DFT results

* Ba7Ru4O15Cl2 [R-3m]: HSE calculated smallest valence-to-conduction band separation at the same k-point 0.92 eV